DFT results

MnPS3 [C2/m, monoclinic] (uniaxial strain ∥ [010]: -1.5%) was studied in DFT-LDA (remark: doubtful), where its m_h* (harmonic average over directions) equals 1.027 m0.
Within GGA-PBEsol, WTa [Cmmm, orthorhombic] (uniaxial strain ∥ [010]: -1.5%) (remark: without LO-TO splitting) is found to have a highest phonon wavenumber at q = 0 (without LO–TO splitting) of 199 cm-1.
Within GGA-PBE, CoPr2BaS5 [I4/mcm, tetragonal] is found to have an enthalpy of formation of -1.9 eV/atom.
AlLa2As3 [P-6m2, hexagonal] (under 0.5 GPa) was studied in GGA-PBE, where its average volume per atom equals 26 Å³/atom.
Within revTPSS, NbMo2N3 [P-6, hexagonal] (under uniaxial strain of +1.5% in the [0001] direction, other dimensions fixed) is found to have a density of states N(E) averaged over approximately E_F ± 0.2 eV of 0.811 states/eV per atom.
CSi7 [I-42m, tetragonal] was studied in GFN1-xTB (tight binding), where its CBM effective mass equals 0.34 m0.
Ru2BaAs2 [I4/mmm, tetragonal] (under 20 GPa) was studied in PW91, where its density of states N(E) averaged over approximately E_F ± 0.2 eV equals 0.380 states/eV per atom.
Co4Nb2TaTi [Amm2, orthorhombic] was studied in GGA-PBEsol, where its theoretical bandgap equals 0.0 eV.
Within DFT-LDA, ordered TaSi0.5Ge0.5 [Pmmm, orthorhombic] is found to have a lowest zone-center optical phonon frequency (negative if imaginary) of -91.64 cm-1.
BaPbTi2O6 [P4/mmm] (on the lattice of SrPbTi2O6) was studied in GGA-PBE, where its theoretical bandgap equals 1.5 eV.
Within SCAN, HfLi8O6 [R-3, rhombohedral] (remark: doubtful) is found to have a CBM effective mass of 1.54 m0.
Zr5SiN8 [F-43m, cubic] was studied in r2SCAN+rVV10, where its CBM effective mass equals 0.31 m0.
MgCdSe2 [Aem2] was studied in GGA-PBEsol, where its energy relative to the I-42d ordering equals 0.060 meV/atom.
AlGa2Sb3 [Imm2, orthorhombic] (under 4.5 GPa) was studied in PET-MAD-S 1.6+D3(BJ) (machine-learned potential), where its average volume per atom equals 27 Å³/atom.
Within GGA-PBEsol, ordered Cd0.4Zn0.6Se0.2Te0.8 [R3m, rhombohedral] (under 0.5 GPa) is found to have an average volume per atom of 29 Å³/atom.
Within RPBE, Ge3Si3N8 [R3] is found to have a CBM effective mass of 0.36 m0.
Within DFT-LDA, YCrO3 [R-3c] (-1.5% biaxial strain in the (0001) plane, other dimensions held) is found to have a largest single-site spin moment (m_max) of 2.429 μ_B. Experimentally, unstrained YCrO3 (orthorhombic perovskite, Pnma) has an ordered moment of 3 μB (for Cr, neutron diffraction).
chalcopyrite MgSiP2 (+1.5% biaxial strain parallel to (001)) was studied in GGA-PBE, where its theoretical bandgap equals 1.2 eV. When unstrained MgSiP2 (chalcopyrite, I-42d) is measured, the band gap is 2.03 eV (298 K, pseudodirect, E perpendicular to c, photoconductivity).
SnCu5 [P-6m2, hexagonal] was studied in PBE+SOC, where its density of states N(E) averaged over approximately E_F ± 0.2 eV equals 0.328 states/eV per atom.
Within GGA-PBEsol, Zr2PbZnS6 [Pmm2, orthorhombic] is found to have a volumetric mass density of 4.114 g cm⁻³, a mean nearest-neighbour distance of 2.400 Å, a cell length a of 4.134 Å, a cell parameter along the b axis of 9.767 Å, a lattice parameter c of 6.471 Å and a mean distance between the zinc site and the 4 closest atoms of 2.342 Å.
Au4Zr3 [R-3, rhombohedral] was studied in r²SCAN, where its average volume per atom equals 20 Å³/atom.
Within PET-MAD-S 1.6+D3(BJ) (machine-learned potential), SrPbTi2O6 [I-42m] is found to have an average volume per atom of 12 Å³/atom.
4H-Ge [P63/mmc, hexagonal] (+3.6% shear, axes [1-100] and [11-20]) was studied in r²SCAN, where its lowest zone-center optical phonon frequency (negative if imaginary) equals 50.89 cm-1.
A 2D sheet of CuTe was studied in DFT-LDA (remark: doubtful), where its density of states N(E) averaged over approximately E_F ± 0.2 eV equals 0.301 states/eV per atom.